Computed values

| compound | space group | functional | remark | energy of mixing from GeSbTe3 and SiSbTe3 in the R3m structure [meV/atom] |
|---|---|---|---|---|
| Si2GeSb3Te9 | Cm | DFT (LDA) | doubtful: it includes the strain energy of another functional's geometry | -2.7 |